Computed values

| Crystal | Symmetry | System | Method | Remark | Result |
|---|---|---|---|---|---|
| YRu2P2 | I4/mmm, tetragonal | - | r2SCAN | - | lowest optical phonon frequency at Γ (imaginary shown as negative) 96.17 1/cm |
| La2AsTe | P4/mmm, tetragonal | - | AM05 | - | lowest optical phonon frequency at Γ (imaginary shown as negative) 64.37 1/cm |
| BeCu2BrCl3 | Cm, monoclinic | biaxially strained by -2.4% in the (010) plane, cell otherwise fixed | PET-OMat-S (machine-learned potential) | - | lowest optical phonon frequency at Γ (imaginary shown as negative) 49.32 1/cm |
| Ba2Sr2P2O | I4/mmm, tetragonal | +2% isotropic strain within the (001) plane | HSE06 | - | lowest optical phonon frequency at Γ (imaginary shown as negative) 44.90 1/cm |
| BeZnGe2As4 | I-42m, tetragonal | - | PBEsol | - | lowest optical phonon frequency at Γ (imaginary shown as negative) 78.26 1/cm; direction-averaged lattice contribution to the thermal conductivity at 300 K 26.71 W m⁻¹ K⁻¹; phonon thermal conductivity κph in the plane normal to c at 300 K 28.05 W m⁻¹ K⁻¹; κL along the c axis at 300 K 24.01 W m⁻¹ K⁻¹; lattice thermal conductivity (κxx + κyy + κzz)/3 at 300 K with one isotope per element 27.96 W m⁻¹ K⁻¹ |
| GaAl2As3 | I-4m2 | +2.4% biaxial strain in the (110) plane | r2SCAN | - | lowest optical phonon frequency at Γ (imaginary shown as negative) 81.46 1/cm; direction-averaged lattice contribution to the thermal conductivity at 300 K 39.84 W m⁻¹ K⁻¹; phonon thermal conductivity κph in the plane normal to c at 300 K 44.15 W m⁻¹ K⁻¹; lattice thermal conductivity (κxx + κyy + κzz)/3 at 300 K with one isotope per element 40.44 W m⁻¹ K⁻¹ |
| V2S5 | P21/m, monoclinic | - | rVV10 | - | lowest optical phonon frequency at Γ (imaginary shown as negative) 63.52 1/cm |
| Ba4PoTe3 | Pm-3m, cubic | - | PBEsol | - | lowest optical phonon frequency at Γ (imaginary shown as negative) 35.94 1/cm; one-third of the trace of the high-frequency dielectric tensor 6.466; n∞ (orientational average) 2.543; birefringence (ne − no) 0.000 |
| Ga3AlNAs3 | Pmm2, orthorhombic | at the lattice parameters of Ga3AlNP3 | PBEsol | - | lowest optical phonon frequency at Γ (imaginary shown as negative) 44.42 1/cm |
| Ru2Pt | Immm, orthorhombic | - | MACE-MPA-0 (machine-learned potential) | - | lowest optical phonon frequency at Γ (imaginary shown as negative) 114.3 1/cm |
| Ga4PAs2Sb | I-4, tetragonal | - | LC-ωPBE | - | lowest optical phonon frequency at Γ (imaginary shown as negative) 90.80 1/cm |
| ScInW2N6 | Pm | -1% biaxial strain in the (100) plane | HSEsol | - | lowest optical phonon frequency at Γ (imaginary shown as negative) 57.25 1/cm |
| K2CdBr2Cl2 | C2/m | -2.25% biaxial strain in the (001) plane, other dimensions held | r2SCAN | - | lowest optical phonon frequency at Γ (imaginary shown as negative) 56.83 1/cm |
| Ca2AlVO6 | Fm-3m, cubic | - | PBEsol | - | lowest optical phonon frequency at Γ (imaginary shown as negative) -176.8 1/cm; birefringence (ne − no) 0.000 |
| TaPt2 | Cmcm, orthorhombic | strained +3% in shear between [001] and [100] | PET-MAD-S 1.6 (machine-learned potential) | - | lowest optical phonon frequency at Γ (imaginary shown as negative) 59.16 1/cm |
| KNa2AsO4 | I-42m, tetragonal | - | PBEsol | - | lowest optical phonon frequency at Γ (imaginary shown as negative) 108.7 1/cm; one-third of the trace of the high-frequency dielectric tensor 2.618; direction-averaged lattice contribution to the thermal conductivity at 300 K 1.881 W m⁻¹ K⁻¹; phonon thermal conductivity κph in the plane normal to c at 300 K 2.189 W m⁻¹ K⁻¹; κL along the c axis at 300 K 1.266 W m⁻¹ K⁻¹; lattice thermal conductivity (κxx + κyy + κzz)/3 at 300 K with one isotope per element 1.882 W m⁻¹ K⁻¹ |
| CsPbGaCl6 | P312 | - | r2SCAN | - | lowest optical phonon frequency at Γ (imaginary shown as negative) -35.30 1/cm; one-third of the trace of the high-frequency dielectric tensor 2.752; n∞ (orientational average) 1.659; birefringence (ne − no) -0.163 |
| CoCu5 | P4/mmm | +1.5% uniaxial strain along [001] | r2SCAN | - | lowest optical phonon frequency at Γ (imaginary shown as negative) 85.27 1/cm |
| VTiSi2C4 | P3m1, trigonal | at the lattice parameters of WTiSi2C4 | PBEsol | - | lowest optical phonon frequency at Γ (imaginary shown as negative) 91.29 1/cm |
| Ba3PtO4 | I4/mmm, tetragonal | +0.5% isotropic strain within the (001) plane | r2SCAN | - | lowest optical phonon frequency at Γ (imaginary shown as negative) 30.77 1/cm; one-third of the trace of the high-frequency dielectric tensor 5.007; n∞ (orientational average) 2.238; birefringence (ne − no) -0.208 |
| SrTa2O6 | P4/mmm, tetragonal | - | GAM | - | lowest optical phonon frequency at Γ (imaginary shown as negative) -136.8 1/cm; one-third of the trace of the high-frequency dielectric tensor 5.199; n∞ (orientational average) 2.280; birefringence (ne − no) -0.021 |
| BaSr2O3 | P-3m1 | - | r2SCAN | - | lowest optical phonon frequency at Γ (imaginary shown as negative) 67.19 1/cm; direction-averaged lattice contribution to the thermal conductivity at 300 K 4.287 W m⁻¹ K⁻¹; phonon thermal conductivity κph in the plane normal to c at 300 K 4.333 W m⁻¹ K⁻¹; κL along the c axis at 300 K 4.194 W m⁻¹ K⁻¹; lattice thermal conductivity (κxx + κyy + κzz)/3 at 300 K with one isotope per element 4.296 W m⁻¹ K⁻¹ |
| Ti2AlAg | P4/mmm, tetragonal | - | HSE12 | doubtful: a missing or small moment may come from starting with too little spin, or none | lowest optical phonon frequency at Γ (imaginary shown as negative) 163.9 1/cm |
| Ca2PdAu | Fm-3m, cubic | +0.5% isotropic strain within the (110) plane | PET-OMat-S (machine-learned potential) | - | lowest optical phonon frequency at Γ (imaginary shown as negative) 45.15 1/cm |